Computed values

## Ni2Au2In intermetallic [C2/c], Hg(Au) center (next to 2 Au, 2 In and 6 Ni), on 1 of 12 sublattice sites
r2SCAN results
substitutional energy: 0.31 eV

## dolomite-type BaB2SnO6, Pb(Sn) center, on 1 of 4 sublattice sites
PBEsol results
substitutional energy: 2.72 eV

## TaTe4 [C2/c], Re substituting for Ta, 1 in 6
PBEsol results
remark: doubtful
substitutional energy: 2.04 eV

## Zr4TiNbN6 (zirconium titanium niobium nitride) [P3m1], C(N) center (site 2 of 6), on 1 of 24 sublattice sites
optPBE-vdW results
remark: doubtful: it includes the strain energy of another functional's geometry
substitutional energy: 1.51 eV

## CaLaAgSi3 (calcium lanthanum silver silicide) [Fmmm], As(Si) center (site 1 of 2), on 1 of 12 sublattice sites
PET-OMat-S (machine-learned potential) results
substitutional energy: -0.10 eV

## HfTi2NbN4 (hafnium titanium niobium nitride) [P4mm], Sn(Ti) center (site 1 of 2), on 1 of 8 sublattice sites
PET-OMat-S (machine-learned potential) results
substitutional energy: 6.40 eV

## YSc2Al [P4/mmm], Hf substituting for Y, 1 in 8
r2SCAN+SOC results
substitutional energy: 0.08 eV

## NiB [C2/c], Al substituting for B, 1 in 16
r2SCAN results
substitutional energy: 1.61 eV